Simulation summary

compound, space group, method, net magnetization [μB/atom]
Ba4NI4Cl, I222, r2SCAN+rVV10, 0.00
MoCu3Ba4O12, C2/m, r2SCAN, 0.00
CrAlS3, C2, PBE, 0.00
P2O5, Cm, r2SCAN+rVV10, 0.00
Ni2MgB2, C2/c, r2SCAN, 0.00
BrF5, Pnma, r2SCAN, 0.00
MnCs2Cl4, I4/mmm, r2SCAN+U, 0.00
SnSi3S8, C2, r2SCAN+rVV10, 0.00
V6NbGe4As2, P6/mmm, r2SCAN, 0.00
CrI2, P312, r2SCAN+rVV10, 1.33
HgCs2SbI6, Fm-3m, r2SCAN, 0.00
Rh2NiTh3, Cmcm, r2SCAN, 0.00
Co2HCl3, P6322, r2SCAN+U, 0.00
CoP2, P21/c, PBE, 0.00
β-BeO, -, PBE, 0.00
SnMnBa, P4/nmm, r2SCAN+rVV10, 0.00
Nb3Ra2KO10, Pm, HSE06, 0.00
NaMnF3, Pnma, PBE, 0.00
AuNaTe, P63/mmc, PBE, 0.00
NbLaO4, I41/a, r2SCAN, 0.00
LaLiNa3Br5, R3m, HSEsol, 0.00
InRuK2H6, Fm-3m, r2SCAN, 0.00
SnCuAc2O6, P21/c, r2SCAN+rVV10, 0.00
CuLi3Cl4, I-42m, r2SCAN, 0.00
K4BeP2, C2/m, r2SCAN+rVV10, 0.00
SOF2, Pnma, r2SCAN+D4, 0.00
CuNiO5S, C2/c, r2SCAN, 0.00
CsLiCdS2, I-4m2, HSE06, 0.00
U2CsSe6, Immm, PBE, 0.44
Ga2CaO4, Fd-3m, r2SCAN+rVV10, 0.00
BeNi2Si2, P-3m1, r2SCAN, 0.00
hexagonal EuCl3, -, r2SCAN, 1.50